DFT results

Calculations on an O atom (bonded to 4 Hf at 2.05 to 2.63 Å; 1.7 Å into the amorphous HfO2 from the interface) in a stack of bilayer of a-HfO$_{2}$ on top of a-InGaZn$_{4}$O$_{7}$ with HSE06 ΔSCF (remark: atoms' shifts narrowly missed their lab check; one small model of the interface) yield a core-level O 1s binding-energy shift (relative to the mean line inside the amorphous HfO2) of 0.42 eV.
With PBEsol ΔSCF on HSE06 geometries, we obtain for an O atom (bonded to 2 Si at 1.59 to 1.70 Å with an angle of 161°; 2.4 Å from the defect's centre; 0.4 Å into the Si0.75Ge0.25 from the interface) at a Ge vacancy (charge 0; 2.1 Å into the Si0.75Ge0.25 from the interface) in a stack of SiO$_{2}$/Si$_{0.75}$Ge$_{0.25}$(001) strained to Si (remark: atoms' shifts narrowly missed their lab check; one small model of the interface; the alloy is an ordered stand-in) a core-level O 1s binding-energy shift (relative to the same atom without the defect) of -0.76 eV, an initial-state part of the O 1s shift (relative to the same atom without the defect) of -0.51 eV and a final-state (screening) part of the O 1s shift (relative to the same atom without the defect) of -0.25 eV.
Calculations on an O atom (neighbours In at 2.07 Å (which has 5 O), In at 2.12 Å (5 O), In at 2.18 Å (6 O), In at 2.22 Å (6 O)) in amorphous In-Ga-Zn oxide (In:Ga:Zn = 10:1:1) (defect-free, quenched sample 6) with LAK ΔSCF on r²SCAN geometries (remark: not checked against measurements; a learned potential made the glass) yield a core-level O 1s binding-energy shift (relative to its element's mean in the defect-free film) of 0.12 eV.
Calculations on an O atom (in Cl3HMoO2; bonded to O and Mo) of the adsorbed product of the step O-MoCl4* + H2O2 → O-MoCl3(OOH)* + HCl (earlier: MoCl5 binds at O-H and loses Cl as HCl) on α-cristobalite SiO2(101) with 4.9 single silanols per nm² (coverage 0.61 per nm²) with PBEsol ΔSCF on r²SCAN+rVV10 geometries (remark: not checked against measurements; the product may have lower forms; less sure, as electrons probably drifted into a level that the hole pulls down) yield a core-level O 1s binding-energy shift (relative to O bonded to H and O in gaseous H2O2) of -1.72 eV.
Calculations on an O atom (in OH; bonded to H, and to 3 La of the surface; donating an H bond to O) of reacted H2O2 (split into 2 × OH (on La)) on adsorbate-free hexagonal La$_{2}$O$_{3}$(0001) (at a coverage of 0.83/nm²) with PBEsol ΔSCF on r²SCAN+rVV10 geometries (remark: its lab check passed, but had no case like this; the substrate's O line converged slowly; other products may be lower; a little less sure, as it converged slowly) yield a core-level O 1s binding-energy shift (relative to the substrate's own line) of 1.80 eV.
With HSE06 ΔSCF on r²SCAN geometries, we obtain for an O atom (neighbours In at 2.08 Å (which has 5 O), In at 2.14 Å (5 O), In at 2.20 Å (6 O), Zn at 2.28 Å (5 O); 3.66 Å from the defect) at an O vacancy holding two H (charge 0; as two H on metals; the missing O was bonded to 3 In; nearest metals In at 1.8 Å, In at 2.2 Å, In at 2.3 Å, In at 3.1 Å and In at 3.3 Å) in amorphous In-Zn oxide (In:Zn = 5:1) (remark: not checked against measurements; a learned potential made the glass; includes a lasting rearrangement of the glass) a core-level O 1s binding-energy shift (relative to its element's mean in the defect-free film) of -0.31 eV.
Calculations on an O atom (bonded to 1 H at 1.01 Å, 1 Zn at 2.09 Å and 2 In at 2.14 to 2.21 Å; bonded to the added H; 2.3 Å into the amorphous InGaZnO4 from the interface) at a Ga vacancy with added 2 H (charge -1; 2.4 Å into the amorphous InGaZnO4 from the interface) in a stack of bilayer of a-SiO$_{2}$ on top of a-InGaZnO$_{4}$ with r²SCAN ΔSCF on HSE06 geometries (remark: atoms' shifts narrowly missed their lab check; one small model of the interface; includes a wider rearrangement of the stack; atoms move off their sites) yield a core-level O 1s binding-energy shift (relative to the mean line inside the amorphous InGaZnO4 without the defect) of 0.93 eV.
With PBEsol ΔSCF on HSE06 geometries, we obtain for an O atom (bonded to 2 Si at 1.71 to 1.72 Å and 1 Hf at 2.32 Å; 6.2 Å from the defect's centre; 1.4 Å into the amorphous SiO2 from the interface) at interstitial H (charge +1; 1.3 Å into the amorphous HfO2 from the interface) in a stack of bilayer of a-HfO$_{2}$ on top of a-SiO$_{2}$ (remark: atoms' shifts narrowly missed their lab check; one small model of the interface; includes a wider rearrangement of the stack; includes this model's interface dipole) a core-level O 1s binding-energy shift (relative to the mean line inside the amorphous HfO2 without the defect) of 2.30 eV, an initial-state part of the O 1s shift (relative to the mean line inside the amorphous HfO2 without the defect) of 1.42 eV and a final-state (screening) part of the O 1s shift (relative to the mean line inside the amorphous HfO2 without the defect) of 0.88 eV.
With PBEsol ΔSCF on r²SCAN geometries, we obtain for a vacancy of O next to a vacancy of Sc in cubic Sc2O3 [Ia-3] (charge -3, on the Sc site with 6 O at 2.12 Å, atom: O with 3 Sc at 1.97 to 2.08 Å, 2.4 Å from the defect) (remark: such values missed their lab check) a core-level O 1s binding-energy shift (relative to the perfect crystal) of -1.34 eV.
Calculations on an O atom (bonded to C and Hf, and to Ru of the surface) of intact adsorbed Hf(MeCp)2Me(OMe) on Ru(0001), with a quarter layer of O in hcp hollows (2×2) (coverage 0.57 per nm²) with r²SCAN ΔSCF on r²SCAN+rVV10 geometries (remark: not checked against measurements; at best metastable, as a reacted form is lower) yield a core-level O 1s binding-energy shift (relative to O bonded to C and Hf in gaseous Hf(MeCp)2Me(OMe), after adding the adsorbate-free surface's work function) of -0.57 eV, an initial-state part of the O 1s shift (relative to O bonded to C and Hf in gaseous Hf(MeCp)2Me(OMe), after adding the adsorbate-free surface's work function) of 1.73 eV and a final-state (screening) part of the O 1s shift (relative to O bonded to C and Hf in gaseous Hf(MeCp)2Me(OMe), after adding the adsorbate-free surface's work function) of -2.30 eV.
With r²SCAN ΔSCF, we obtain for the O atom (of those within 4 Å) whose 1s level changes most at an O vacancy (charge 0) in Ga-Zn-O in the amorphous phase (Ga:Zn at. ratio 5:1) (remark: not checked against measurements; a learned potential made the glass; some sites include a lasting rearrangement of the glass) a core-level O 1s binding-energy shift (relative to its element's mean in the defect-free film, mean over the 7 sites where it's bonded to 3 Ga) of -0.22 eV and a core-level O 1s binding-energy shift (relative to its element's mean in the defect-free film, mean over the 3 sites where it's bonded to 3 Ga and 1 Zn) of -0.05 eV.
With PBEsol ΔSCF on r²SCAN geometries, we obtain for the strontium-copper pair (Sr$_\text{Hf}$–Cu$_\text{i}$) in baddeleyite-type HfO$_{2}$ (charge +1, atom: O with 1 Cu at 1.83 Å, 2 Hf at 2.07 to 2.25 Å and 1 Sr at 2.37 Å, 1.8 Å from the defect) (remark: such values missed their lab check; less sure, as charge may have moved towards the hole) a core-level O 1s binding-energy shift (relative to the same site in the perfect crystal) of 0.53 eV and a core-level O 1s binding-energy shift (relative to the mean over O's sites in the perfect crystal) of 0.29 eV.
Calculations on an O atom (neighbours Zn at 1.84 Å (which has 3 O), Zn at 1.89 Å (4 O), In at 2.07 Å (5 O); 2.65 Å from the defect) at an O vacancy (charge 0; the missing O was bonded to 3 In and 1 Zn; nearest metals In at 1.8 Å, In at 2.1 Å, Zn at 2.4 Å, In at 2.4 Å and Ga at 2.9 Å) in amorphous In-Ga-Zn oxide (In:Ga:Zn = 3:1:1) with HSE06 ΔSCF on r²SCAN geometries (remark: not checked against measurements; a learned potential made the glass) yield a core-level O 1s binding-energy shift (relative to its element's mean in the defect-free film) of 0.51 eV.
Calculations on the silicon-hydrogen pair (Si$_\text{Y}$–H$_\text{i}$) in C-type Y$_{2}$O$_{3}$ (charge 0, on the Y site with 6 O at 2.28 Å, atom: O with 3 Y at 2.12 to 2.20 Å, 2.5 Å from the defect) with r²SCAN ΔSCF (remark: such values missed their lab check) yield a core-level O 1s binding-energy shift (relative to the perfect crystal) of -0.67 eV, an initial-state part of the O 1s shift (relative to the perfect crystal) of -0.66 eV and a final-state (screening) part of the O 1s shift (relative to the perfect crystal) of -0.01 eV.
Calculations on an O atom (neighbours Ga at 1.88 Å (which has 4 O), In at 2.13 Å (5 O), In at 2.17 Å (6 O); 2.78 Å from the defect) at an O vacancy (charge +2; the missing O was bonded to 2 In, 1 Ga and 1 Zn; nearest metals In at 2.0 Å, Zn at 2.0 Å, In at 2.4 Å, Ga at 2.6 Å and Ga at 3.6 Å) in amorphous In-Ga-Zn-O (In:Ga:Zn = 2:3:1) with LAK ΔSCF on r²SCAN geometries (remark: not checked against measurements; a learned potential made the glass; without the cell's charged background, about 0.2 eV higher per unit of positive charge) yield a core-level O 1s binding-energy shift (relative to its element's mean in the defect-free film) of -0.26 eV.
With r²SCAN ΔSCF, we obtain for an O atom (neighbours Ga at 1.83 Å (which has 4 O), In at 2.10 Å (5 O), In at 2.16 Å (5 O)) in amorphous In-Ga-Zn-O (In:Ga:Zn = 1:2:1) (quenched sample no. 7, free of defects) (remark: not checked against measurements; a learned potential made the glass) a core-level O 1s binding-energy shift (relative to its element's mean in the defect-free film) of -0.20 eV.